{"compound": "a shorted capacitor of tetragonal (P4mm) PbZr0.5Ti0.5O3 (001) between Cr(001) electrodes", "system": "17 cation planes thick, ending in (Zr,Ti)O2, ordered alloy, bcc Cr strained to fit the film, abrupt single-domain model, at the interface that the polarization points toward", "method": "r2SCAN+rVV10", "remark": "not checked against measurements", "surface density of contacts between the film's Zr and the electrode's Cr [per nm²]": 15.7, "closest Zr(film)···Cr(electrode) contact [Å]": 2.74, "average Zr–Cr contact length (Zr in the film, Cr in the electrode) [Å]": 2.81}